Computed values

| crystal | symmetry | system | functional | remark | result |
|---|---|---|---|---|---|
| BaRh2B2 | I4/mmm | neutral Rh vacancy, 25-atom cell | r²SCAN+SOC | - | density of states within about 0.4 eV of the Fermi energy 0.345 states/eV per atom |
| YbPt3 | Pm-3m | Co on the Pt site, 1 in 24 | r²SCAN | 4f moments left out | density of states within about 0.4 eV of the Fermi energy 0.716 states/eV per atom; spin polarization P close to the Fermi level -7.99 %; total spin magnetic moment of the cell 3.545 μB; largest single-site spin moment (m_max) 2.243 μB |
| Pt3Ag4 | R3 | Mg on the Ag site (site 1 of 2), 1 in 16 | r²SCAN+SOC | - | density of states within about 0.4 eV of the Fermi energy 0.544 states/eV per atom |
| Y3PtAu2In3 | P31m | neutral H interstitial, 27-atom cell | r²SCAN | - | density of states within about 0.4 eV of the Fermi energy 0.417 states/eV per atom |
| Au2Ag | I41/amd | neutral Ag interstitial, 24-atom cell | PBEsol | - | density of states within about 0.4 eV of the Fermi energy 0.284 states/eV per atom |
| rock-salt InTe | - | Ta on the In site, 1 in 16 | PBEsol | - | density of states within about 0.4 eV of the Fermi energy 0.429 states/eV per atom |
| YRhPtSi2 | Cmme | Ca on the Y site, 1 in 6 | HSE06 | - | density of states within about 0.4 eV of the Fermi energy 0.253 states/eV per atom |
| Ti2ZnAl | P4/mmm | neutral Ti-on-Al antisite, 32-atom cell | HSE06 | - | density of states within about 0.4 eV of the Fermi energy 0.740 states/eV per atom |
| Ag3AsO4 | P-43n | Hg on the Ag site, 8.33% Hg | AM05 | - | density of states within about 0.4 eV of the Fermi energy 0.073 states/eV per atom |
| Pt2ZnSi | P21/m | - | PBEsol | - | density of states within about 0.4 eV of the Fermi energy 0.344 states/eV per atom |
| CaPt2In7 | I4/mmm | - | r²SCAN | - | density of states within about 0.4 eV of the Fermi energy 0.338 states/eV per atom |
| rock-salt MnN | - | Pb on the Mn site, 1 in 16 | PBEsol | not the ground state | density of states within about 0.4 eV of the Fermi energy 0.606 states/eV per atom; spin polarization P close to the Fermi level -5.28 %; largest single-site spin moment (m_max) 2.573 μB |
| Y6As5Bi | C2/m | - | optB88-vdW | - | density of states within about 0.4 eV of the Fermi energy 0.138 states/eV per atom |
| ScCo4Al3 | P4/mmm | neutral vacancy on the Sc sublattice, 32-atom cell | MS1 | - | density of states within about 0.4 eV of the Fermi energy 0.263 states/eV per atom |
| Nb3Ru5B2 | P4/mbm | neutral vacancy on the Nb sublattice (8-fold site), 40-atom cell | BEEF-vdW | - | density of states within about 0.4 eV of the Fermi energy 0.469 states/eV per atom |
| TiNbSi2As2 | P4mm | - | SCAN | - | density of states within about 0.4 eV of the Fermi energy 0.293 states/eV per atom |
| PdCuAl2 | Fm-3m | - | r²SCAN+rVV10 | - | density of states within about 0.4 eV of the Fermi energy 0.190 states/eV per atom |
| La2PdGe2 | C2/m | neutral H interstitial, 30-atom cell | r²SCAN | - | density of states within about 0.4 eV of the Fermi energy 0.490 states/eV per atom |
| PtGaSi | F-43m | Pb on the Si site, 1 in 8 | N12 | - | density of states within about 0.4 eV of the Fermi energy 0.306 states/eV per atom |
| Nb3Mo5 | Im-3m | neutral Mo antisite on the Nb site, 32-atom cell | r²SCAN+SOC | - | density of states within about 0.4 eV of the Fermi energy 0.538 states/eV per atom |
| Mo3C2Si | P63/mmc | Nb on the Mo site (6-fold site), 1 in 24 | PBEsol | - | density of states within about 0.4 eV of the Fermi energy 0.653 states/eV per atom |
| IrGa4Al | I4/mcm | - | PBEsol | - | density of states within about 0.4 eV of the Fermi energy 0.372 states/eV per atom; polycrystalline shear modulus in the Voigt-Reuss-Hill approximation 33.38 GPa; Young's modulus (Voigt–Reuss–Hill average) 90.98 GPa; elastic modulus C11 163.1 GPa; elastic modulus C12 59.88 GPa; elastic modulus C13 84.43 GPa |
| PtSTe | C2/m | neutral S antisite on the Te site, 36-atom cell | HSE12 | - | density of states within about 0.4 eV of the Fermi energy 0.115 states/eV per atom |
| LaY2Al9 | C2/m | neutral vacancy on the Al sublattice (site 1 of 3), 36-atom cell | r²SCAN | - | density of states within about 0.4 eV of the Fermi energy 0.473 states/eV per atom |
| Ni2Cu4Al9 | P-3m1 | - | LDA | - | density of states within about 0.4 eV of the Fermi energy 0.231 states/eV per atom |
| IrSnSe4 | C2/m | Cl on the Se site (next to 1 Ir and 2 Sn), 1 in 24 | HSE06+D3(BJ) | - | density of states within about 0.4 eV of the Fermi energy 0.419 states/eV per atom |
| W2Ir9Ni | P4/mmm | - | r²SCAN | - | density of states within about 0.4 eV of the Fermi energy 0.694 states/eV per atom |
| Pt2Ge | P31m | Rh on the Ge site (site 1 of 2), 1 in 9 | LDA | - | density of states within about 0.4 eV of the Fermi energy 0.535 states/eV per atom |
| Ba3Zn4Ge2 | C2/m | - | PBEsol | - | density of states within about 0.4 eV of the Fermi energy 0.610 states/eV per atom |
| Ni2B | I4/mcm | - | PBEsol | - | density of states within about 0.4 eV of the Fermi energy 0.652 states/eV per atom |
| WMoRu5Co | Amm2 | Pd on the Co site, 1 in 4 | HSE06 | - | density of states within about 0.4 eV of the Fermi energy 0.541 states/eV per atom |
| Pt2Te3 | R-3m | Ga substituting for Pt (next to 6 Te), 25% Ga | HSE06 | - | density of states within about 0.4 eV of the Fermi energy 0.357 states/eV per atom |